Computed values

When ordered Sn0.1875Si0.125Ge0.6875 in Pm, no. 6 is calculated with HSE06 (remark: doubtful: it includes the strain energy of another functional's geometry), the ΔH_mix relative to Sn5Ge11 (Pm) and Si5Ge11 (Pm) is 26.77 meV atom⁻¹.